DFT results

formula	symmetry	system	theory	remark	result
C15 TaV2	Fd-3m	-	MS-PBEl	-	density of states N(E) averaged over approximately E_F ± 0.4 eV 1.325 states/eV per atom
orthorhombic PRuTa	Pnma, orthorhombic	Cr on the Ru site (CrRu), 1/8 substitution	OFR2	-	density of states N(E) averaged over approximately E_F ± 0.4 eV 0.462 states/eV per atom
monoclinic MoNb3W3	Cm, monoclinic	-	r²SCAN+rVV10	-	density of states N(E) averaged over approximately E_F ± 0.4 eV 0.599 states/eV per atom
tetragonal SiTa2	I4/mcm, tetragonal	Fe on the Si site (FeSi), 1/8 substitution	LAK	-	density of states N(E) averaged over approximately E_F ± 0.4 eV 0.509 states/eV per atom
orthorhombic Co6Fe2GeMn3	Imm2, orthorhombic	-	GGA-PBEsol	-	density of states N(E) averaged over approximately E_F ± 0.4 eV 0.606 states/eV per atom; DOS spin polarization near E_F 35.70 %; max. atomic spin moment m_s 2.962 μB; ΔH_mix relative to Mn5Co6Ge (Immm) and Fe5Co6Ge (Immm) 1.435 meV atom⁻¹
cubic Cr2W	Fd-3m, cubic	Ni on the Cr site (NiCr), 1/16 substitution	BLYP	-	density of states N(E) averaged over approximately E_F ± 0.4 eV 1.232 states/eV per atom
trigonal C2TaV	P3, trigonal	neutral C interstitial (C_i), cell size N_atoms = 36	r²SCAN+SOC	-	density of states N(E) averaged over approximately E_F ± 0.4 eV 0.420 states/eV per atom
tetragonal LaMgSb2	P4/nmm, tetragonal	neutral missing Sb atom (VSb) (4-fold site), cell size N_atoms = 32	r²SCAN+SOC	-	density of states N(E) averaged over approximately E_F ± 0.4 eV 0.435 states/eV per atom
tetragonal AlBaGa2Zn	I-4m2, tetragonal	-	HSE	-	density of states N(E) averaged over approximately E_F ± 0.4 eV 0.284 states/eV per atom
monoclinic AgBa2In2	C2/m, monoclinic	Tl on the In site (TlIn) (3-fold site), 1/12 substitution	DFT-LDA	-	density of states N(E) averaged over approximately E_F ± 0.4 eV 0.609 states/eV per atom
LaWB4	Cmmm	-	PBEsol+SOC	-	density of states N(E) averaged over approximately E_F ± 0.4 eV 0.148 states/eV per atom
Y8SiSe3S4	R-3m	neutral Y interstitial, 32-atom cell	r²SCAN+D3(BJ)-ATM	-	density of states N(E) averaged over approximately E_F ± 0.4 eV 0.413 states/eV per atom
PdCu4	C2/m	neutral B interstitial, 30-atom cell	optPBE-vdW	-	density of states N(E) averaged over approximately E_F ± 0.4 eV 0.320 states/eV per atom
TiIr2In	I4/mmm	neutral In-on-Ti antisite, 32-atom cell	GGA-PBEsol	doubtful: the average over energy may be far from the value at the Fermi level itself, and can even change the other way	density of states N(E) averaged over approximately E_F ± 0.4 eV 0.327 states/eV per atom
Mg3Y3AgZn2	P31m	neutral Zn-on-Y antisite, 27-atom cell	r²SCAN	-	density of states N(E) averaged over approximately E_F ± 0.4 eV 0.710 states/eV per atom
tetragonal Pd4Ti4Zn	I4/mmm, tetragonal	neutral missing Pd atom (VPd), cell size N_atoms = 27	HSE	-	density of states N(E) averaged over approximately E_F ± 0.4 eV 0.573 states/eV per atom